First-principles data

Task: estimate the PET-OMat-S+D3(BJ) (machine-learned potential) result for β-Si3N4 [P63/m] (+2% biaxial strain in the (0001) plane, other dimensions held).
Answer: strain energy per atom 14.90 meV/atom and mean in-plane stress (negative in compression) 10.97 GPa

Task: estimate the PBE result for LiMgBi [P4/nmm].
Answer: electronic density of states near the Fermi level (within about 0.2 eV) 0.213 states/eV per atom

Q: What does PBEsol give for a sheet of W2Mo2S7Se (+0.5% biaxial strain in its plane)?
A: The conduction-band effective mass is 0.39 m_e.

Task: estimate the PBE result for ZrNbZn2 [Amm2].
Answer: electronic density of states near the Fermi level (within about 0.2 eV) 1.126 states/eV per atom and average v$_{F}$ 2.764 10⁵ m/s

Q: What does MACE-MPA-0 (machine-learned potential) give for AuBi$_{4}$ [P4/nbm]?
A: The single-crystal elastic constant C11 is 79.78 GPa, the single-crystal elastic constant C12 is 51.40 GPa, the single-crystal elastic constant C13 is 45.51 GPa, the single-crystal elastic constant C33 is 56.75 GPa and the single-crystal elastic constant C44 is -1.12 GPa.

Q: What does MACE-MPA-0 (machine-learned potential) give for Pb$_{3}$C$_{2}$Ge [C222$_{1}$]?
A: The Voigt–Reuss–Hill shear modulus is 24.11 GPa, the isotropic Young's modulus in the Voigt–Reuss–Hill (VRH) scheme is 63.56 GPa, the Poisson's ratio from the Hill-averaged bulk and shear moduli is 0.318, the longitudinal wave speed c$_{L}$ in a polycrystal is 3.215 km/s, the v$_{t}$ (polycrystal) is 1.660 km/s and the Debye temperature from elastic constants is 195.4 K.

Q: What does PBEsol give for calcite-type ZnCO$_{3}$ (under 15 GPa pressure)?
A: The conduction-band effective mass is 0.74 m_e.

Task: estimate the LDA result for ordered SnS$_{0.5}$Se$_{0.5}$Te [Cm, #8].
Answer: electronic density of states near the Fermi level (within about 0.4 eV) 0.428 states/eV per atom